Calculated properties

CrGeON in Pmc21 by r²SCAN (remark: has imaginary modes) -> softest phonon mode frequency (negative if unstable) -199 1/cm
rhombohedral CaCo(CO3)2 in R-3, temperature: 300 K by r2SCAN+U -> median free path of the heat carriers 17 nm, median group velocity of heat-carrying phonons 3.5 km/s, median lifetime of the phonons responsible for heat conduction 4.3 ps